{"formula": "the gas-phase dissociative ionization e⁻ + RuO2(OH)2 → RuO(OH)2⁺ + O + 2 e⁻", "xc": "B2GP-PLYP-D3(BJ)//ωB97X-D3(BJ)", "remark": "not checked against measurements; spin-contaminated", "thermochemical threshold Eth(0 K) [eV]": 13.99}
{"formula": "wurtzite GaN with Mg on 16.7% of the cation sites and Ge on 16.7% of the cation sites", "case": "stress-free, one quasi-random Ga32Mg8Ge8N48 cell, single domain", "xc": "r2SCAN+rVV10", "remark": "not checked against measurements", "elastic modulus C11 [GPa]": 330, "elastic modulus C12 [GPa]": 126, "elastic modulus C13 [GPa]": 95, "elastic modulus C33 [GPa]": 350, "elastic modulus C44 [GPa]": 90}
{"formula": "Ti-N cleavage by aqueous OH⁻ etchant on surface-oxidized Ti nitride (surface cluster model Ti(OH)3-NHTi(OH)3)", "case": "3 additional explicit water molecules, 1 M etchant, hydrolysis", "xc": "B3LYP-D4/C-PCM", "remark": "this method missed its lab check; the metal has fewer neighbors than in many solids, so may react far more easily than its film; the metal may hold too few waters; ωB97M-V's barriers on metals are below measured ones; forms with a further bridge, which can be much lower, were left out", "Gibbs free energy increase at 25 °C between the two points that define the ωB97M-V barrier [kJ mol⁻¹]": 15.3}
{"formula": "CoH(PF3) adsorbed on the Co(0001) surface", "xc": "rev-vdW-DF2", "remark": "a ligand is bound by another atom than usual; some starts fell apart, so it may be short-lived", "Bader charge on the adsorbate (net) [e]": -0.20, "work function change upon adsorption at one adsorbate per 0.85 nm² [eV]": -0.27, "maximum harmonic vibrational wavenumber of the adsorbate [cm^-1]": 1043}
{"formula": "(21-30) 180° domain wall in wurtzite LiI", "case": "kinked IDB*, kink spacing 2½ cells, migrating by kink motion", "xc": "r2SCAN+rVV10", "remark": "not checked against measurements", "σDW [mJ/m²]": 32, "domain-wall motion barrier per unit wall area [mJ/m²]": 21.2, "electric field at which the barrier to whole-wall motion vanishes at 0 K [MV/cm]": 12, "change in polarization across the domain wall [μC/cm2]": 44.7}
{"formula": "alpha-Al2O3", "sg": "R-3c", "case": "interstitial Cu, charge +3, spin 1, about S6 symmetry, nucleus: Cu with 6 O at 1.92 Å, part of the defect and with the most spin", "xc": "r2SCAN on HSE06 geometries", "remark": "transition-metal guests' couplings missed their lab check; the orbital term is left out, and may be large", "⁶³Cu anisotropic hyperfine constant b (A∥ = a + 2b) [MHz]": -7.91}
{"formula": "Sb-substituted wurtzite GaN (25% cation-site substitution)", "case": "fully relaxed Ga36Sb12N48 supercell, one special quasi-random structure", "xc": "LDA", "remark": "not checked against measurements; the gap is narrow, which makes responses unsure", "open-circuit LA velocity along c, vL^D [km s⁻¹]": 6.55}
{"formula": "the reaction CH2CCH* → CHCCH* + H* on Si-terminated PtSi(011) (axes b < a < c)", "xc": "RPBE//rev-vdW-DF2", "remark": "not checked against measurements", "energy change of the surface reaction, each species adsorbed on its own [eV]": -0.38}
{"formula": "the aqueous cleavage of the Si-H bond of SiH(SiH3)2-H (a cluster model of silicon) by water", "case": "4 further explicit waters, in pure water, associative path", "xc": "r2SCAN-D4/SMD//B3LYP-D4", "remark": "this method missed its lab check; in ωB97M-V/SMD it lies below a neighboring minimum, so is no barrier from that side", "free energy of TS1 with respect to the isolated reactants at 25 °C (Si–O formation with 2 H transfers) [kJ mol⁻¹]": 100.3}
{"formula": "polar orthorhombic (Pca21) Hf0.5Zr0.5O2 with Sc on 12.5% of the cation sites and compensating vacancies on 3.12% of the O sites", "case": "stress-free, one quasi-random Hf14Zr14Sc4O62 cell, single domain, axis 1 the long one and 3 along the polarization as counted from fluorite", "xc": "r²SCAN", "remark": "not checked against measurements", "piezoelectric stress coefficient e31 [C m⁻²]": -0.09, "piezoelectric stress coefficient e32 [C m⁻²]": -1.37, "piezoelectric stress coefficient e15 [C m⁻²]": 0.00, "piezoelectric stress coefficient e24 [C m⁻²]": 0.74}
{"formula": "B-doped layered hexagonal Al0.67Sc0.33N (16.7% of cation sites, layers held flat)", "case": "+3% biaxial strain relative to the wurtzite phase's (0001) plane, one Al24Sc16B8N48 SQS cell", "xc": "LDA", "remark": "not checked against measurements", "unit-cell edge length a [angstrom]": 3.295, "lattice constant c [angstrom]": 4.490}
{"formula": "4H-silicon carbide", "sg": "P6_3mc", "case": "Si-site Fe (Fe_{Si}), 4H polytype, charge +2, spin 1, on the hexagonal site of Si, about C3v symmetry, nucleus: Si with 4 C at 1.88 to 1.89 Å, 5.33 Å from the atom with the most spin, mean of 9 alike", "xc": "r2SCAN on HSE06 geometries", "remark": "may be spin-contaminated", "local spin population from Voronoi analysis [electrons]": 0.001}
{"formula": "Ga-doped 4H-SiC (P6₃mc, 3.0×10²¹ cm⁻³, 6.25% of C sites substituted)", "case": "periodically repeated neutral dopants, h site coordinated by 4 Si, r2SCAN lattice constants of the pristine host, site symmetry 3m, no SOC", "xc": "r²SCAN", "remark": "not checked against measurements; another form is close in energy, and other methods may prefer it; the valence band edge is ill-defined", "theoretical mean energy of the lowest minority-spin impurity band in the gap (above the valence band edge) [eV]": 0.060, "theoretical bottom of the lowest minority-spin impurity band in the gap (above the valence band edge) [eV]": -0.69, "theoretical top of the lowest minority-spin impurity band in the gap (above the valence band edge) [eV]": 0.72, "fractional occupancy of the lowest in-gap impurity band in the minority spin channel [%]": 100, "share on Ga of the lowest minority-spin impurity band in the gap [%]": 29, "site-projected weight on the neighbors of Ga (lowest in-gap impurity band, minority spin) [%]": 30}
{"formula": "5-layer stack of BN in Ab Bc Cb Bc Ca stacking", "case": "site letters run upward through the stack, cations lowercase and anions uppercase", "xc": "rev-vdW-DF2 with spin-orbit coupling", "remark": "not checked against measurements", "M-point conduction-band minimum (CBM) measured from the upper-surface vacuum level [eV]": -1.673, "layer 1 character of the conduction-band minimum (bottom layer = 1) [%]": 6, "layer 2 character of the conduction-band minimum (bottom layer = 1) [%]": 24, "layer 3 character of the conduction-band minimum (bottom layer = 1) [%]": 41, "layer 4 character of the conduction-band minimum (bottom layer = 1) [%]": 23, "layer 5 character of the conduction-band minimum (bottom layer = 1) [%]": 6}
{"formula": "gaseous SiF4", "case": "name: silicon tetrafluoride", "xc": "ωB97M-V without VV10//ωB97X-D3(BJ)", "dipole moment μ [D]": 0.00, "average static electronic dipole polarizability [Å³]": 3.41}
{"formula": "TaN (tantalum nitride)", "sg": "Fm-3m", "case": "random vacancies on the N sublattice, concentration 24% on the nitrogen sublattice, 12.0 per 100 sites overall", "xc": "GGA-PBEsol", "remark": "the perfect host distorts too; part may come from the host's own distortion", "r.m.s. atomic displacement √⟨u²⟩ relative to the lattice sites [angstrom]": 0.11, "largest principal strain against the perfect crystal at equal volume (in any cell, uncertain by up to 2 points) [%]": 0.7}